Simulation summary

When PtNiGe$_{2}$ (platinum nickel germanide) (space group Pmc2$_{1}$, #26) (+2% [001] uniaxial strain, lateral dimensions fixed) is calculated with PBE, the density of states within about 0.2 eV of the Fermi level is 0.311 states/eV per atom, the energy relative to the unstrained cell is 3.700 meV/atom and the uniaxial stress, positive in tension is 3.866 GPa.
When Ti6GaAs (space group P-6m2) is calculated with RPBE, the density of states within about 0.2 eV of the Fermi level is 0.890 states/eV per atom.
We ran PBE on Pt3IrSi4 (space group Pm) (-3% biaxial strain in the (001) plane) and found that its density of states within about 0.2 eV of the Fermi level is 0.244 states/eV per atom, its energy relative to the unstrained cell is 28.15 meV/atom and its mean in-plane stress, positive in tension is -10.32 GPa.
We ran r2SCAN+rVV10 on AgAuB2C2 (space group P-3m1, trigonal) (-3% biaxial strain parallel to (0001), zero out-of-plane strain) and found that its density of states within about 0.2 eV of the Fermi level is 0.227 states/eV per atom.
When PdNiGeSi (space group Pmn2$_{1}$, #31) ((001)-plane biaxial strain: -3%) is calculated with rev-vdW-DF2, the density of states within about 0.2 eV of the Fermi level is 0.306 states/eV per atom.
We ran PBE on BaHfSbBi (space group R3m, #160) and found that its density of states within about 0.2 eV of the Fermi level is 0.241 states/eV per atom and its mean Fermi velocity is 5.679 10⁵ m/s.
We ran PBE on AgSn intermetallic (space group P$\bar{6}$m2, #187) and found that its density of states within about 0.2 eV of the Fermi level is 0.340 states/eV per atom and its mean Fermi velocity is 11.86 10⁵ m/s.
We ran revTPSS on Sb2S2Te (space group I4/mmm) (at 1 GPa) (remark: doubtful) and found that its density of states within about 0.2 eV of the Fermi level is 0.126 states/eV per atom.